crystal & symmetry & system & functional & remark & result \\
\hline
titanium atom replacing tungsten next to a missing selenium atom in a free-standing 2H-WSe2 monolayer & - & - & r2SCAN+rVV10 & such values missed their lab check & donor level (1+/0) above Ev -0.24 eV; donor level (1+/0) below Ec 1.94 eV; charge-state transition energy E(+1/0) on the absolute vacuum scale -5.58 eV; acceptor level (0/1-) above Ev 0.62 eV; acceptor level (0/1-) below Ec 1.08 eV; charge-state transition energy E(0/-1) on the absolute vacuum scale -4.73 eV \\
diamond cubic silicon & Fd-3m, no. 227 & Ag on a lattice site (Ag(Si)), in its lowest form at each charge & HSE06 & the spin is unsure; one charge would lose its carrier to a band & double acceptor level (1-/2-) above Ev 1.14 eV; pressure dependence of the (-1/-2) level above EV, d(ET − EV)/dP 6 meV/GPa; pressure dependence of the (-1/-2) level depth below EC, d(EC − ET)/dP -24 meV/GPa \\
O_Cl substitutional defect in freestanding single-layer β-ZrNCl & - & - & r2SCAN+rVV10 + spin-orbit coupling & such values missed their lab check & double donor level (2+/1+) above Ev -0.45 eV; double donor level (2+/1+) below Ec 2.64 eV; charge-state transition energy E(+2/+1) on the absolute vacuum scale -7.39 eV; transition level (1+/1-) above Ev 0.31 eV; transition level (1+/1-) below Ec 1.88 eV; charge-state transition energy E(+1/-1) on the absolute vacuum scale -6.64 eV \\
aluminum adatom on a single layer of GaS in vacuum, with no substrate & - & - & rev-vdW-DF2 & such values missed their lab check & acceptor level (0/1-) above Ev 2.06 eV; acceptor level (0/1-) below Ec 0.37 eV; charge-state transition energy E(0/-1) on the absolute vacuum scale -4.38 eV \\
MgO & Fm-3m & vacancy of O, in its lowest form at each charge & HSE06 & not checked against measurements & donor level (1+/0) above Ev 3.78 eV; pressure dependence of the (+1/0) level above EV, d(ET − EV)/dP -2 meV/GPa; pressure dependence of the (+1/0) level depth below EC, d(EC − ET)/dP 67 meV/GPa \\
h-boron nitride & P6_3/mmc, no. 194 & substitutional Mo impurity at the B site (Mo(B)) & r2SCAN+rVV10 with HSE06 band edges & less sure for a partly filled d or f shell; the host's gap may be too narrow & donor level (1+/0) above Ev 2.91 eV; donor level (1+/0) below Ec 2.61 eV; acceptor level (0/1-) above Ev 3.90 eV; acceptor level (0/1-) below Ec 1.61 eV \\
3C-SiC & F-43m & Sc on C's site & r2SCAN with HSE06 band edges & less sure for a partly filled d or f shell; a charge may not be stable; an unsure finite-size correction; this method missed its lab check & transition level (4+/3+) above Ev 0.19 eV; transition level (4+/3+) below Ec 2.04 eV \\
cubic yttria & - & Pd interstitial (Pd(i)) & HSE06 & a lower state may be missing; less sure for a partly filled d or f shell; the host's gap may be too narrow; this method missed its lab check & transition level (4+/3+) above Ev 0.75 eV; transition level (4+/3+) below Ec 4.91 eV; triple donor level (3+/2+) above Ev 1.08 eV; triple donor level (3+/2+) below Ec 4.58 eV; double donor level (2+/1+) above Ev 2.03 eV; double donor level (2+/1+) below Ec 3.62 eV \\